Simulation summary

orthorhombic AgBa2O3 (space group Pbcm, orthorhombic) was studied in DFT-r2SCAN, where its density equals 6.53 g/cm³, its energy above competing phases equals 16 meV/atom and its cohesive energy equals 4.61 eV/atom.

The (0001) surface of Na2Cr2O7 (space group P-3) was studied in r2SCAN+rVV10, where its semilocal ionisation energy equals 8.84 eV and its semilocal electron affinity equals 7.07 eV.

Within DFT-r2SCAN, rhombohedral Pt9Rh3Y4 (space group R-3, rhombohedral) is found to have a volume of 18 Å³ per atom.

LiSr4BiTe3 (space group P-3m1) was studied in DFT-HSE06, where its theoretical band gap equals 1.3 eV.